First-principles data

We ran DFT-PBEsol on Rh-site Ir impurity at the edge dislocation (b = 1/2⟨110⟩) in cubic Rh [Fm-3m] (Burgers vector 1/2⟨110⟩, line along ⟨112⟩, glide plane (111), one defect per 9.3 Å of line) and found that its Ir nearest-neighbour distance in bulk is 2.67 Å and its Löwdin charge of Ir in the bulk is 0.24 e.